- antipolar orthorhombic HfO2: GGA-PBEsol total energy with respect to the Pca21 structure -12.47 meV/atom